Simulation summary

- Y2Sc4AlInN8 [P-1]: PBE average nearest-neighbor distance around Al (CN = 6) 2.231 Å
- Sc$_{2}$AlInN$_{4}$ [#25]: PBEsol average nearest-neighbor distance around Al (CN = 6) 2.170 Å
- Sc$_{4}$InAl$_{2}$N$_{7}$ [#8]: PBE average nearest-neighbor distance around Al (CN = 6) 2.137 Å
- Sc$_{4}$AlGaN$_{6}$ [#65]: PBEsol average nearest-neighbor distance around Al (CN = 6) 2.157 Å
- Y$_{2}$Sc$_{3}$AlN$_{6}$ [#47]: PBE average nearest-neighbor distance around Al (CN = 6) 2.266 Å
- Sc$_{4}$AlInN$_{6}$ [#65]: PBE average nearest-neighbor distance around Al (CN = 6) 2.201 Å
- Li$_{3}$Al$_{2}$GaO$_{6}$ [#12]: PBEsol average nearest-neighbor distance around Al (CN = 6) 1.924 Å, average nearest-neighbor distance around Ga (CN = 6) 1.989 Å
- ordered Sc0.5In0.125Al0.125Ga0.25N [P2/m, No. 10]: PBEsol average nearest-neighbor distance around Al (CN = 6) 2.135 Å, average nearest-neighbor distance around Ga (CN = 6) 2.191 Å